1. boron substituting for a threefold-coordinated silicon atom bonded to three nitrogen atoms close to the interface of SiO<sub>2</sub> on Si<sub>3</sub>N<sub>4</sub>, distance from interface 1 into the amorphous Si<sub>3</sub>N<sub>4</sub>: 2.0 Å: HISS (remark: one site in one model; not checked against measurements) passivation reaction energy (negative if exothermic) exchanging atoms with α-rhombohedral B and Si (Fermi level at mid-gap of amorphous Si3N4) -1.14 eV
2. SiO2 on Si(001), Si dangling bond (backed by three Si, a model of the Pb1 centre) with B in place of the Si near the interface, 0.7 Å into the Si from interface 2: HSE06 (remark: one site in one model; not checked against measurements) passivation reaction energy (negative if exothermic) exchanging atoms with α-rhombohedral B and Si (Fermi level at mid-gap of Si) 0.50 eV
3. Si dangling bond (backed by two Si and one O) with B in place of the Si near the interface of HfO2 on Si(001), depth 0.5 Å in the Si, upper (001) face against HfO<sub>2</sub>, interface 1: r2SCAN (remark: one site in one model; not checked against measurements) passivation reaction energy (negative if exothermic) exchanging atoms with α-rhombohedral B and Si (Fermi level at mid-gap of Si) 0.03 eV
4. Si dangling bond (backed by two O and one Si) with B in place of the Si near the interface of SiO2 on Si0.75Ge0.25(110) strained to Si, distance from interface 1 into the amorphous SiO<sub>2</sub>: 1.4 Å: HSE06 (remark: one site in one model; not checked against measurements) passivation reaction energy (negative if exothermic) exchanging atoms with α-rhombohedral B and Si (Fermi level at mid-gap of Si0.75Ge0.25) -1.06 eV